DFT results

We ran r²SCAN+rVV10 on a neutral Sn-on-Fe antisite defect (Sn_Fe) in FeMgO₆Sn₂ (space group R3) (40-atom supercell, referenced to the pure elements) (remark: doubtful: it includes the strain energy of another functional's geometry) and found that its formation energy is 0.66 eV. We ran PET-OMat-S (machine-learned potential) on neutral interstitial H (Hᵢ) in Ga₂LaSc (space group Fm3̄m) (32-atom supercell, referenced to the pure elements) and found that its formation energy is 0.11 eV. We ran optB88-vdW on a neutral Mo vacancy defect (Vac_Mo) in a sheet of MoNbSe₄ (36-atom supercell, referenced to the pure elements) (remark: doubtful: it includes the strain energy of another functional's geometry) and found that its formation energy is 4.11 eV. We ran GGA-PBEsol on a neutral S vacancy (site 8 of 8) in a sheet of HfZr2TiS8 (36-atom cell, from the pure elements) (remark: doubtful) and found that its formation energy is 2.50 eV. We ran SevenNet-0 (machine-learned potential) on a neutral In vacancy (site 2 of 7) in In7GaPAs7 (space group P1) (32-atom cell, from the pure elements) and found that its formation energy is 1.73 eV. We ran r²SCAN+rVV10 on neutral interstitial He (Heᵢ) in AsCd₃I₃ (space group Pm) (28-atom supercell, referenced to the pure elements) (remark: doubtful: it includes the strain energy of another functional's geometry) and found that its formation energy is 0.11 eV. When a neutral O vacancy defect (Vac_O) (4-fold site) in scandium oxyorthosilicate (space group I4₁/amd) (32-atom supercell, referenced to the pure elements) is calculated with BEEF-vdW (remark: doubtful: it includes the strain energy of another functional's geometry), the formation energy is 6.75 eV. When a neutral Nb self-interstitial (Nbᵢ) in CaNb₃O₈ (space group Cm) (36-atom supercell, referenced to the pure elements) is calculated with PET-MAD-S 1.6 (machine-learned potential), the formation energy is 1.13 eV. We ran MS-B86bl on a neutral Se vacancy defect (Vac_Se) (site 3 of 6) in Mo₃NbSe₆Te₂ (space group P3m1) (36-atom supercell, referenced to the pure elements) (remark: doubtful: it includes the strain energy of another functional's geometry) and found that its formation energy is 2.80 eV. When a neutral Rh-on-Ge antisite defect (Rh_Ge) in Al₆Ge₂Rh (space group P31m) (54-atom supercell, referenced to the pure elements) is calculated with optB88-vdW (remark: doubtful: it includes the strain energy of another functional's geometry), the formation energy is -2.47 eV. We ran r²SCAN on a neutral Zr-on-Mg antisite defect (Zr_Mg) (site 1 of 3) in Ir₄Mg₃Zr (space group P4/mmm) (32-atom supercell, referenced to the pure elements) and found that its formation energy is -1.93 eV. When a neutral Cs self-interstitial (Csᵢ) in Cs₂F₅Mo (space group P4/mmm) (32-atom supercell, referenced to the pure elements) is calculated with GGA-PBEsol, the formation energy is 0.61 eV. When a neutral Si-on-Sn antisite defect (Si_Sn) (site 1 of 2) in GeSi₅Sn₄ (space group I4̄m2) (30-atom supercell, referenced to the pure elements) is calculated with PET-MAD-S 1.6 (machine-learned potential), the formation energy is -0.16 eV. When a neutral H interstitial in Ta6W5Ru (space group Immm) (24-atom cell, from the pure elements) is calculated with DFT-LDA (remark: doubtful: it includes the strain energy of another functional's geometry), the formation energy is -0.34 eV. When a neutral O vacancy defect (Vac_O) (site 2 of 4) in EuO₈RbS₂ (space group C2/c) (48-atom supercell, referenced to the pure elements) is calculated with GGA-PBEsol, the formation energy is 2.62 eV. When a neutral Ti-on-Cu antisite (site 2 of 2) in TiCu6Al6 (space group C2/m) (26-atom cell, from the pure elements) is calculated with GGA-PBEsol, the formation energy is 1.24 eV.